With r2SCAN, we obtain for a neutral In vacancy in triclinic platinum indium fluoride PtInF6 (space group P-1) (32-atom cell) a density of states within about 0.4 eV of the Fermi energy of 0.193 states/eV per atom. With LDA, we obtain for Li substituting for Pd in PdSe2 (space group Pa-3) (1 in 8) a density of states within about 0.4 eV of the Fermi energy of 0.545 states/eV per atom. With PET-OMat-S (machine-learned potential), we obtain for Cu-site Sc in AuCu I (1 in 16) a substitution energy E_sub of -1.55 eV. With MVS, we obtain for monoclinic indium aluminum nitride InAl7N8 (space group Pm) a calculated widest gap in the density of states around E_F of 3.476 eV and a calculated energy gap between occupied and unoccupied states of 3.476 eV.